Simulation summary

We ran DFT (r2SCAN) on hexagonal Mg3NiRh2Sn3 [P-62m] and found that its Im ε_inter at ħω = 3 eV is 13 and its Im ε_inter at ħω = 5 eV is 7.4.

When tetragonal Au4La5Zn [P4/mmm] is calculated with DFT (r2SCAN), the Im ε_inter at ħω = 0.5 eV is 49, the Im ε_inter at ħω = 0.75 eV is 37, the Im ε_inter at ħω = 1 eV is 28, the Im ε_inter at ħω = 1.25 eV is 22, the Im ε_inter at ħω = 1.5 eV is 17 and the Im ε_inter at ħω = 2 eV is 19.

We ran DFT (r2SCAN) on cubic Cr4NbSn [F-43m] and found that its Im ε_inter at ħω = 3 eV is 24 and its Im ε_inter at ħω = 5 eV is 12.

We ran DFT (r2SCAN) on tetragonal Nb5Si3 [I4/mcm] and found that its Im ε_inter at ħω = 3 eV is 18 and its Im ε_inter at ħω = 5 eV is 11.

When orthorhombic Bi2Y [Pnma] is calculated with r²SCAN+rVV10, the Im ε_inter at ħω = 3 eV is 15 and the Im ε_inter at ħω = 5 eV is 8.3.

We ran DFT (r2SCAN) on orthorhombic Al3Ca3Ga8 [Immm] and found that its Im ε_inter at ħω = 3 eV is 19 and its Im ε_inter at ħω = 5 eV is 5.0.

When rhombohedral BLa2Pd6 [R-3m] is calculated with DFT (r2SCAN), the Im ε_inter at ħω = 0.5 eV is 28, the Im ε_inter at ħω = 0.75 eV is 42, the Im ε_inter at ħω = 1 eV is 32, the Im ε_inter at ħω = 1.25 eV is 22, the Im ε_inter at ħω = 1.5 eV is 21 and the Im ε_inter at ħω = 2 eV is 19.

When Mo4SnGeC2 [P-6m2] is calculated with DFT (r2SCAN), the Im ε_inter at ħω = 3 eV is 12 and the Im ε_inter at ħω = 5 eV is 15.

We ran r²SCAN+rVV10 on orthorhombic InTe3Y4 [Cmmm] and found that its Im ε_inter at ħω = 0.5 eV is 14, its Im ε_inter at ħω = 0.75 eV is 16, its Im ε_inter at ħω = 1 eV is 17, its Im ε_inter at ħω = 1.25 eV is 14, its Im ε_inter at ħω = 1.5 eV is 11 and its Im ε_inter at ħω = 2 eV is 9.0.

When hexagonal Ag2CuIn3Mg3 [P-62m] is calculated with DFT (r2SCAN), the Im ε_inter at ħω = 3 eV is 8.1 and the Im ε_inter at ħω = 5 eV is 2.5.

We ran DFT (r2SCAN) on monoclinic GeLa4Rh [C2/c] and found that its Im ε_inter at ħω = 0.5 eV is 69, its Im ε_inter at ħω = 0.75 eV is 52, its Im ε_inter at ħω = 1 eV is 38, its Im ε_inter at ħω = 1.25 eV is 28, its Im ε_inter at ħω = 1.5 eV is 25 and its Im ε_inter at ħω = 2 eV is 21.

When cubic CoGeIrZn [F-43m] is calculated with DFT (r2SCAN), the Im ε_inter at ħω = 3 eV is 9.7 and the Im ε_inter at ħω = 5 eV is 8.1.

When tetragonal AsPd8Y2 [P4/mmm] is calculated with DFT (r2SCAN), the Im ε_inter at ħω = 3 eV is 15 and the Im ε_inter at ħω = 5 eV is 8.5.

We ran DFT (r2SCAN) on orthorhombic RuYZn [Pnma] and found that its Im ε_inter at ħω = 3 eV is 14 and its Im ε_inter at ħω = 5 eV is 5.2.

We ran DFT (r2SCAN) on tetragonal AsCaNi4P2 [P4/mmm] and found that its Im ε_inter at ħω = 0.5 eV is 41, its Im ε_inter at ħω = 0.75 eV is 34, its Im ε_inter at ħω = 1 eV is 24, its Im ε_inter at ħω = 1.25 eV is 16, its Im ε_inter at ħω = 1.5 eV is 13 and its Im ε_inter at ħω = 2 eV is 9.2.

We ran DFT (r2SCAN) on tetragonal Pd9Sn2Zr [P4/mmm] and found that its Im ε_inter at ħω = 0.5 eV is 28, its Im ε_inter at ħω = 0.75 eV is 40, its Im ε_inter at ħω = 1 eV is 43, its Im ε_inter at ħω = 1.25 eV is 37, its Im ε_inter at ħω = 1.5 eV is 46 and its Im ε_inter at ħω = 2 eV is 31.